Calculated properties

Ag substituting for Cu in MgCu2SiS4 (space group Pmn21) (1 in 8) was studied in r²SCAN, where its lattice parameter a equals 7.563 Å, its lattice parameter b equals 6.463 Å, its lattice parameter c equals 6.214 Å, its ⟨d⟩ from the doped site to its 4 NNs equals 2.501 Å and its change in cell volume per atom equals 1.884 %.

SrV4O10 (space group #2) was studied in SCAN+rVV10, where its largest on-site spin moment equals 0.813 μB.

Pd substituting for Si (site 1 of 2) in keatite (SiO2) (space group P43212) (1 in 12) was studied in TM, where its computed widest DOS gap near the Fermi level E_F equals 2.224 eV and its computed HOMO-LUMO energy gap ΔE_HL equals 0.552 eV. Experiment gives undoped SiO2 (phase not stated) a band gap of 9.0 eV (indirect).

Within GGA-PBEsol, a TaNb5Mo6(001) slab (space group #71) (6.8 Å slab) is found to have a surface formation energy of 2.96 J/m^2.

Within HSE, a V2Al3(001) slab (space group #213) (6.6 Å slab) is found to have an E_vac − E_F of 4.23 eV.

IrCoRhAl4 (space group #38) was studied in r²SCAN, where its electronic DOS in a window of about ±0.4 eV centered on the Fermi energy equals 0.385 states/eV per atom.

A (010)-oriented surface of lutetium disilicate (Lu2Si2O7) (space group #14) (5.3 Å slab) was studied in HSE, where its surface formation energy equals 1.14 J/m^2.

Within r²SCAN, La_Y in Y2MnIr4Si3 (space group #115) (substituted fraction x = 1/8) (remark: not the ground state) is found to have a substitution energy E_sub of 0.27 eV.

Within r²SCAN, the (10-11) surface of RuIr4 (space group R-3m) (4.7 Å film) is found to have an electronic DOS in a window of about ±0.2 eV centered on the Fermi energy of 1.375 states/eV per atom.

a BaZn2Sb2(11-20) slab (space group #164) (9.1 Å slab) was studied in HSE (remark: doubtful: it includes the strain energy of another functional's geometry), where its surface formation energy equals 0.39 J/m^2.

Within GGA-PBEsol, a Mg3Au2Zn4(010) slab (space group #12) (8.5 Å slab) is found to have an E_vac − E_F of 4.19 eV.

Within r²SCAN, a neutral O interstitial in Fr2Se3 (space group Cc) (30-atom cell) is found to have a max. displacement of host atoms of 0.211 Å.